Computed values

With harmonic transition-state theory on r2SCAN+rVV10//rev-vdW-DF2, we obtain for the reaction HCOOH* → HCO* + OH* on Ru(0001) precovered with 5.9 CO per nm² (1.02 nm² cell) (remark: the same calculation in rev-vdW-DF2 missed its lab check on clean surfaces' barriers) a log10 k_fwd (s⁻¹) at 200 °C of 8.3, a log10 k_fwd (s⁻¹) at 300 °C of 9.1 and a log10 k_fwd (s⁻¹) at 400 °C of 9.6.

Calculations on the step H₂* + F* → HF* + H* on Ir(211) with a preadsorbed F coverage of 14.6 nm⁻² (A = 1.09 nm²) with harmonic transition-state theory on rev-vdW-DF2 (remark: this method missed its lab check on clean surfaces' barriers; the layer rearranges into a higher form than its reference, and a lower one may exist; the layer has a lower arrangement that the search missed; a lower minimum lies just before the saddle) yield a log10 k_fwd (s⁻¹ per site, unit coverages) at 200 °C of 10.0, a log10 k_fwd (s⁻¹ per site, unit coverages) at 300 °C of 9.8 and a log10 k_fwd (s⁻¹ per site, unit coverages) at 400 °C of 9.7.

Calculations on the reaction Rh(CH2CHCHCH2)(Cp)* → Rh(cyclo[CCHCHCHCH])(CH2CHCHCH2)* + H* on Rh(111) precovered with 12.7 H per nm² (1.57 nm² cell) with harmonic transition-state theory on rev-vdW-DF2 (remark: this method missed its lab check on clean surfaces' barriers; an adsorbate's ring lies on the surface, and has nearly left its metal; an adsorbed state may be short-lived; the barrier may be too high, as the path starts above the reactants' lowest state; may be too fast, as any rise to the separated fragments isn't counted) yield a log10 k_fwd (s⁻¹) at 200 °C of 0.2, a log10 k_fwd (s⁻¹) at 300 °C of 2.8 and a log10 k_fwd (s⁻¹) at 400 °C of 4.5.

With harmonic transition-state theory on RPBE//rev-vdW-DF2, we obtain for the reaction MoCp(CO)(NO)* → MoCp(NO)* + CO* on Mo(321) a log10 k_fwd (s⁻¹) at 200 °C of 7.4, a log10 k_fwd (s⁻¹) at 300 °C of 8.4, a log10 k_fwd (s⁻¹) at 400 °C of 9.1 and a log10 of the reverse reaction rate per site in s⁻¹ at unit coverages and 300 °C of 10.7.